[r2SCAN ΔSCF on HSE06 geometries] amorphous HfO2 on amorphous InGa3Zn2O8, added Sn atom (bonded to 6 O at 1.92 to 2.28 Å; 2.3 Å into the amorphous InGa3Zn2O8 from the interface) at Sn on Ga's site with added H (charge +2; 2.3 Å into the amorphous InGa3Zn2O8 from the interface) in a stack (remark: atoms' shifts narrowly missed their lab check; one small model of the interface; includes a wider rearrangement of the stack; atoms move off their sites): core-level Sn 3d5/2 binding energy (from the valence band maximum of amorphous InGa3Zn2O8, calibrated to one measured line) = 484.87 eV
[r2SCAN ΔSCF on r2SCAN+rVV10 geometries] clean, distorted cubic TaN(100) surface, Sn atom (bonded to 4 N, and to N of the surface) of intact adsorbed Sn(NMe2)4, adsorbate coverage of 0.65 per nm² (remark: its lab check passed, but had no case like this; the thin slab distorts; the surface is metastable, as it has a lower form; the slab is probably too thin, so it may be 0.4 eV off; its calibration, in a metal, may not carry over; at best metastable, as a reacted form is lower): core-level Sn 3d5/2 binding energy (from the Fermi level, calibrated to one measured line) = 486.73 eV